Computed values

## CsMn(SCN)₃ (P2₁/c, #14)
r2SCAN results
average Cs Bader charge: 0.88 e
average Mn Bader charge: 1.48 e
average C Bader charge: 0.55 e
average N Bader charge: -1.46 e
average S Bader charge: 0.12 e

## Sr2PdAu3Ge4 (P-4m2)
r2SCAN results
11 component of the elastic stiffness tensor in Voigt notation: 118 GPa
12 component of the elastic stiffness tensor in Voigt notation: 48.5 GPa
13 component of the elastic stiffness tensor in Voigt notation: 76.1 GPa
33 component of the elastic stiffness tensor in Voigt notation: 117 GPa
66 component of the elastic stiffness tensor in Voigt notation: 21.4 GPa